[PBEsol on r²SCAN+rVV10 geometries] vacuum-separated Hf₀.₅Zr₀.₅O₂ (001) slab containing 6 cation planes and constructed from the tetragonal structure (space group P42/nmc), indexing cell 3.6 × 3.6 × 5.2 Å, alternate-plane Hf/Zr order, substitution per face: 2 × (2 F for one O) per 26 Å² (remark: not checked against measurements; it may have no barrier to the lower form; only metastable): E_surf (mean of both faces, relative to the crystal and free HF and H2O at 0 K) = -0.79 J m⁻², energy with respect to the bulk monoclinic (P21/c) phase and isolated HF and H₂O molecules at 0 K = -103.4 meV per cation